DFT results

We ran r²SCAN on Ni6SnTe2 [I-4m2] and found that its density is 8.43 g/cm³, its energy above competing phases is 101 meV/atom, its cohesive energy is 4.05 eV/atom and its states at Fermi level is 0.60 per eV per atom.

When the (001) surface plane of Hf4Ni3P8 [P-4m2] (ISPIN = 1) is calculated with r²SCAN, the surface energy is 1.3 J/m2.

When the (131) surface plane of Ti3SnO [Cmcm] is calculated with r²SCAN, the surface energy is 1.4 J/m2.

When the (100) surface of Fe5Ga2Si [C2/m] is calculated with r²SCAN, the work function is 4.1 eV.

When Tl2BaTe2 [R-3m] is calculated with r2SCAN+rVV10, the energy of formation is -1.0 eV/atom.

We ran r²SCAN on the (110) surface plane of Sc5Se2 [C2/c] and found that its surface energy is 1.0 J/m2.

When Zr3Co8Cu [R3m] is calculated with PBEsol+DMFT at 600 K with a fixed double counting, paramagnetic, the paramagnet's gap by DMFT is 0.0 eV, the mass enhancement by DMFT is 1.66, the electronic heat capacity coefficient γ by DMFT, per formula unit is 50.0 mJ/(mol K²), the largest instantaneous local moment along one axis by DMFT is 1.51 μB and the paramagnet's largest lasting local moment along one axis by DMFT is 0.40 μB.

We ran PBEsol+DMFT at 600 K on copper germanate (CuGeO3) [P2_1/c] and found that its magnetic ions' share of the states at the poorer edge of the gap by DMFT, taken as 0 if there is no gap or a wide band sets it is 48 %.